monoclinic hafnium dioxide, point defect Re_Hf, overall spin moment 1 μB when the defect charge is +2, 2 μB when it is +1
functional: HISS
remark: such values missed their lab check
lattice relaxation energy in charge state +2, starting from the relaxed structure of charge state +1: 1.03 eV
Huang–Rhys S of the final charge state +2 after a vertical transition at the geometry of charge state +1: 22
effective harmonic phonon energy of the q = +2 potential energy curve in the +2/+1 configuration coordinate diagram: 40 meV
lattice relaxation energy in charge state +1, starting from the relaxed structure of charge state +2: 1.10 eV
Huang–Rhys S of the final charge state +1 after a vertical transition at the geometry of charge state +2: 24
effective harmonic phonon energy of the q = +1 potential energy curve in the +2/+1 configuration coordinate diagram: 39 meV